Within r²SCAN, rock salt DySe (remark: 4f moments left out) is found to have a magnetic moment of 0.00 μB per atom.

Within r²SCAN, AgCrZrS$_4$ (space group Imma) is found to have a volume of 20.6 Å³ per atom.

Within r2SCAN+rVV10, LaAgTiO$_4$ (space group P4/nmm) is found to have a density of 6.45 g/cm³, an energy above competing phases of 85 meV/atom and a cohesive energy of 6.23 eV/atom.

Within r²SCAN, the (20-21) surface of ThSi2 (space group P6/mmm) is found to have a surface energy of 1.03 J/m².

The (010) facet of Sc$_4$V$_{23}$HgGe$_{24}$ (space group C2) was studied in r²SCAN, where its surface energy equals 1.53 J/m².

Ca$_3$InP$_3$ (space group Pnma) was studied in r²SCAN, where its bulk modulus equals 52 GPa.

ZrAsTe (space group Immm) was studied in r2SCAN+rVV10, where its volume equals 23.8 Å³ per atom.

Within r²SCAN, Sc2ZrN3 (space group C2/m) (remark: 100% if the elements aren't told apart) is found to have a share of the equilibrium shape on its main form of face of 66.8 %.

Within r²SCAN, the (212) facet of RuGa$_3$ (space group P4$_2$/mnm) (remark: may be polar) is found to have a surface energy of 1.53 J/m².

K$_2$Hf(BO$_3$)$_2$ (space group R$\bar{3}$m) was studied in HSE, where its formation energy equals -2.74 eV per atom.

AcPtI (space group P$\bar{3}$m1) was studied in r²SCAN, where its volume equals 36.3 Å³ per atom.

Within r2SCAN+rVV10, Th3P4-type Th$_3$As$_4$ is found to have a formation energy of -1.57 eV per atom.

BaMnF$_5$ (space group P2$_1$2$_1$2$_1$) was studied in r2SCAN+rVV10, where its formation energy equals -3.53 eV per atom.

Within r²SCAN, AuGe$_{32}$Si$_{31}$ (space group P$\bar{4}$3m) is found to have a formation energy of 0.04 eV per atom.

Interstitial H in Cd2GeAs4 (space group Pnma) was studied in a hydrogen-like model (on r2SCAN's band mass) (remark: a hydrogen-like estimate), where its defect's donor level by HSE06, below the conduction-band bottom equals 0.01 eV and its defect's deepest level by HSE06, from the nearer band edge equals 0.01 eV.

Within r²SCAN, ordered IrSb$_{0.125}$As$_{2.875}$ (space group Pm) is found to have a density of 8.98 g/cm³, an energy above competing phases of 11 meV/atom and a cohesive energy of 4.40 eV/atom.